First-principles data

With DFT (r2SCAN), we obtain for the neutral Rh vacancy (site 2 of 4) in kingstonite (Rh3S4) (C2/m, monoclinic) (simulation box of 42 atoms) a mean outward shift of the defect site's first shell of neighbours of -0.005 Å and a largest shift of a host atom of 0.079 Å.
Calculations on the neutral Si vacancy (site 2 of 7) in SnGe2Si7 (P1, triclinic) (simulation box of 30 atoms) with DFT (r2SCAN) yield a mean outward shift of the defect site's first shell of neighbours of -0.599 Å and a largest shift of a host atom of 2.331 Å.
Calculations on the neutral Zn vacancy (site 2 of 3) in MgPd6Zn5 (Cmmm, orthorhombic) (simulation box of 36 atoms) with DFT (r2SCAN) yield a mean outward shift of the defect site's first shell of neighbours of -0.018 Å and a largest shift of a host atom of 0.106 Å.
Calculations on the neutral Zr vacancy (site 1 of 3) in Zr2S3 (R-3, rhombohedral) (simulation box of 40 atoms) with DFT (r2SCAN) yield a mean outward shift of the defect site's first shell of neighbours of 0.053 Å and a largest shift of a host atom of 0.103 Å.
Calculations on the neutral Ta vacancy in Ta3W (R-3m, rhombohedral) (simulation box of 32 atoms) with DFT (r2SCAN) yield a mean outward shift of the defect site's first shell of neighbours of -0.111 Å and a largest shift of a host atom of 0.142 Å.
With DFT (r2SCAN), we obtain for the neutral O vacancy (site 3 of 4) in MgZnO2 (Cmmm, orthorhombic) (simulation box of 24 atoms) a mean outward shift of the defect site's first shell of neighbours of -0.066 Å and a largest shift of a host atom of 0.173 Å.
Calculations on neutral antisite Nb on the Ti sublattice in TiNbAu (P4/nmm, tetragonal) (simulation box of 24 atoms) with DFT (r2SCAN) yield a mean outward shift of the defect site's first shell of neighbours of 0.006 Å and a largest shift of a host atom of 0.032 Å.
With DFT (r2SCAN), we obtain for neutral antisite La on the Sr sublattice in SrLaTi2O6 (I-42m, tetragonal) (simulation box of 40 atoms) a mean outward shift of the defect site's first shell of neighbours of -0.036 Å and a largest shift of a host atom of 0.060 Å.
Calculations on the neutral Mn vacancy (14-fold site) in TiMn12 (C2/m, monoclinic) (simulation box of 26 atoms) with DFT-PBEsol (remark: doubtful: the result may have an error that comes from the set-up or the analysis) yield a mean outward shift of the defect site's first shell of neighbours of -0.058 Å.
Calculations on the neutral La vacancy (site 2 of 2) in NaLa2NbO6 (R3, rhombohedral) (simulation box of 30 atoms) with hybrid DFT (HSE06) yield a mean outward shift of the defect site's first shell of neighbours of 0.410 Å and a largest shift of a host atom of 0.963 Å.
With DFT-PBEsol, we obtain for neutral antisite Bi on the U sublattice in UBiTe (P4/nmm, tetragonal) (simulation box of 24 atoms) a mean outward shift of the defect site's first shell of neighbours of 0.057 Å and a largest shift of a host atom of 0.077 Å.
With DFT (r2SCAN), we obtain for neutral antisite W on the Ni sublattice in WMoRuNi (Pmmm, orthorhombic) (simulation box of 32 atoms) a mean outward shift of the defect site's first shell of neighbours of 0.057 Å and a largest shift of a host atom of 0.073 Å.